Rb3K4Mg8Ga8(NO)F48·H2O (P1) | r2SCAN meta-GGA | shear modulus G 34 GPa | elastic modulus (E) 83 GPa
FeCo<sub>2</sub>Zn (Fm-3m) | r2SCAN meta-GGA | volume per atom 11 A^3/atom